DFT results

According to HSE, Zr6N (P-31m) has a volume of 20.6 Å³/atom.
According to HSE, LiGaSSe (I212121) (-1% biaxial strain in the (010) plane) has a lowest optical phonon at the zone centre (negative if imaginary) of 91.48 cm⁻¹.